First-principles data

Crystal	Symmetry	System	measured	Functional	Remark	Result
Sc6RuP2	P31m	neutral Ru-on-P antisite, 27-atom cell, from the pure elements	-	DFT-r2SCAN	-	energy of formation 2.36 eV
RhY<sub>6</sub>Zn<sub>5</sub>	C2/m	-	-	DFT-PBEsol	-	density of states N(E) averaged over approximately E<sub>F</sub> ± 0.4 eV 0.695 states/eV per atom
ordered Mg<sub>0.5</sub>Zn<sub>0.5</sub>La<sub>2</sub>	P4/mmm	aluminum replacing magnesium (Al<sub>Mg</sub>), site fraction 1/4	-	DFT-r2SCAN	-	substitutional energy -0.51 eV
C15 Co<sub>2</sub>Ta	Fd-3m	antimony replacing cobalt (Sb<sub>Co</sub>), site fraction 1/16	-	PET-OMat-S (machine-learned potential)	-	substitutional energy 0.71 eV
BiIn<sub>2</sub>Se<sub>4</sub>	Imma	phosphorus replacing selenium (P<sub>Se</sub>) (next to 1 Bi and 3 In), site fraction 1/16	-	DFT-PBEsol	-	density of states N(E) averaged over approximately E<sub>F</sub> ± 0.4 eV 0.214 states/eV per atom
ordered Sn<sub>0.0625</sub>Ge<sub>0.75</sub>Si<sub>0.1875</sub>	Pm	indium replacing germanium (In<sub>Ge</sub>) (site 12 of 12), site fraction 1/24	-	DFT-r2SCAN	doubtful	total spin moment m<sub>s</sub> of the cell 0.097 μB; highest spin moment of any atom 0.007 μB
N<sub>2</sub>WZr	P-6m2	neutral nitrogen interstitial (N<sub>i</sub>), 32-atom supercell	-	DFT-r2SCAN	-	density of states N(E) averaged over approximately E<sub>F</sub> ± 0.4 eV 0.344 states/eV per atom
Cu2CdSiS4	Pmn21	-	band gap = 2.45 eV (orthorhombic)	DD-RSH-CAM	-	calculated largest spacing between adjacent energy levels near the Fermi level 2.957 eV; calculated E<sub>gap</sub> (HOMO-LUMO) 2.957 eV
Ge<sub>2</sub>HfRh<sub>3</sub> (10-10)	P6<sub>3</sub>/mmc	3.7 Å slab	-	DFT-r2SCAN	-	average nearest-neighbour interatomic distance 2.490 Å; z<sub>max</sub> − z<sub>min</sub> of the slab's atomic positions 2.341 Å; closest atom–atom distance 2.400 Å
CrF<sub>6</sub>InSc (1 0 0)	C2	8.7 Å slab	-	DFT-r2SCAN	-	magnetic moment 0.44 μ_B/atom
NbPTi<sub>2</sub>	Cmcm	-	-	r²SCAN+D3(BJ)	-	enthalpy of formation -0.94 eV/atom
magnesium metagermanate ilmenite (10-11)	-	4.1 Å slab	-	vdW-DF-cx	-	valence band maximum below the vacuum level 5.41 eV